Simulation summary

Q: What does r²SCAN give for Hg2Ag2P2Se7S (#1)?
A: The mean electron effective mass is 0.18 electron masses.

Task: estimate the r²SCAN result for ScCaS2 (#123) (in the unit cell of CaYS2).
Answer: density of states within about 0.2 eV of the Fermi level 0.416 states/eV per atom, mean Fermi velocity 5.436 10⁵ m/s, Drude plasma energy (mean over directions) 4.068 eV, Drude plasma energy (in the basal plane) 4.138 eV, Drude plasma energy (along c) 3.925 eV and resistivity times mean free path, ρλ (mean over directions) 17.31 10⁻¹⁶ Ω m²

Task: estimate the PET-OMat-S (machine-learned potential) result for Ru7Co (#225).
Answer: bulk modulus 281 GPa

Task: estimate the mBJ result for h-BN-type magnesium oxide (under biaxial strain of +0.75% in the (11-20) plane).
Answer: calculated band gap 5.69 eV
In the lab, unstrained MgO (Fm-3m) shows a band gap of 7.7 eV (direct, optical).

Q: What does r²SCAN give for Mg2SeTe (#160)?
A: The volume is 29.8 Å³ per atom.

Task: estimate the GGA-PBEsol result for BiRb2OF5 (#107).
Answer: volume 20.2 Å³ per atom

Task: estimate the HSE result for Sn2ReTiS8 (#12).
Answer: density of states within about 0.4 eV of the Fermi level 0.355 states/eV per atom

Task: estimate the HSE06+D3(BJ) result for CuH4WNS4 (#82).
Answer: mean electron effective mass 2.54 electron masses

Q: What does HISS+SOC give for InGa2AlSb4 (R3m)?
A: The calculated band gap is 0.52 eV.

Task: estimate the SG4 result for InNiTi (#189).
Answer: density of states within about 0.4 eV of the Fermi level 0.736 states/eV per atom

Task: estimate the HSE12 result for BaSrI2Cl2 (R3m) (remark: doubtful).
Answer: mean electron effective mass 0.74 electron masses

Q: What does PET-MAD-S 1.6 (machine-learned potential) give for InYAgNaI6 (#146) (under biaxial strain of +1% in the (0001) plane)?
A: The volume is 39.7 Å³ per atom.

Task: estimate the HSE result for In4GaAs3P2 (#160).
Answer: mean electron effective mass 0.05 electron masses

Task: estimate the HISS result for AgCu2Pd3 (#164).
Answer: volume 14.5 Å³ per atom

Task: estimate the r²SCAN result for VTaZr2N4 (#156) (remark: doubtful: the average over energy may be far from the value at the Fermi level itself, and can even change the other way).
Answer: density of states within about 0.2 eV of the Fermi level 0.396 states/eV per atom

Task: estimate the PET-MAD-S 1.6 (machine-learned potential) result for Pb4SSe2Te (#99).
Answer: volume 30.7 Å³ per atom